First-principles data

We ran Meep, on r2SCAN+rVV10 with the gap of HSE06 on rhombohedral Sb2Se2Te in R3m and found that its extinction ratio of the wire-grid polariser at a wavelength of 193 nm is 6.5 dB and its transmission of the wire grid at 193 nm is 20 %.